Computed values

Compound  Symmetry  Theory  Remark  Static εr
AlInN₂  R3m  r²SCAN  doubtful  10.2
Ga₃AlP₄  Amm2  GGA-PBEsol  -  12.2